free-standing ZrO2 slab (parent phase: polar orthorhombic Pca21, orientation: (001), cation layers: 6), polar axis c, 1×2 cell, with 2 × (OH⁻ added on the positive face and H⁺ added on the negative face), doped with 1 La for Zr and 1 interstitial H per 53 Å² cell, dopants in the outermost cation layer at the polarization's negative face; LDA on r2SCAN+rVV10 geometries (remark: not checked against measurements); dopant solution energy (H2O and hexagonal La2O3 consumed, monoclinic ZrO2 formed): -2.301 eV per La
unsupported 6-cation-layer Hf0.5Zr0.5O2 (001) slab cleaved from the monoclinic P21/c phase, Hf and Zr in alternate planes, 2×1 cell, bare, doped with 1 La for Hf and 1 interstitial H per 53 Å² cell, dopants in the second cation layer at the face with the lower vacuum level before doping; one-shot HSE06 on r2SCAN+rVV10 orbitals and geometries (remark: not checked against measurements; includes a move of the H to the surface); dopant solution energy (H2O and hexagonal La2O3 consumed, monoclinic HfO2 formed): 0.235 eV per La
free-standing HfO2 slab (parent phase: polar orthorhombic Pca21, orientation: (111), cation layers: 6), polar axis c, with 1 × (OH⁻ added on the positive face and H⁺ added on the negative face), doped with 1 La for Hf and 1 interstitial H per 45 Å² cell, dopants in the outermost cation layer at the polarization's negative face; r2SCAN on r2SCAN+rVV10 geometries (remark: not checked against measurements); dopant solution energy (H2O and hexagonal La2O3 consumed, monoclinic HfO2 formed): -1.787 eV per La
isolated slab of 6 cation layers cleaved from bulk rutile GeO2 (P42/mnm) along the (110) plane, 2×1 cell, bare, doped with 2 La for Ge and 1 O vacancy per 36 Å² cell, dopants in the middle layers; one-shot HSE06 on r2SCAN+rVV10 orbitals and geometries (remark: not checked against measurements); solution energy (taking up hexagonal La2O3 and giving off rutile GeO2): 0.286 eV per La